When Zr2AgAuHg4 [Amm2] is calculated with AM05 (remark: doubtful: it includes the strain energy of another functional's geometry), the ΔH<sub>f</sub> is -0.4 eV per atom.
We ran HSE06 on Sr<sub>2</sub>Bi<sub>2</sub>O<sub>2</sub>Se<sub>3</sub> [C2/m] (-3% biaxial strain parallel to (001)) and found that its lattice parameter a is 13.19 Å, its lattice parameter b is 3.971 Å, its lattice parameter c is 9.634 Å, its theoretical density is 6.683 g/cm3, its average nearest-neighbour interatomic distance is 2.422 Å and its distance from strontium to the closest atom in its first coordination shell is 2.435 Å.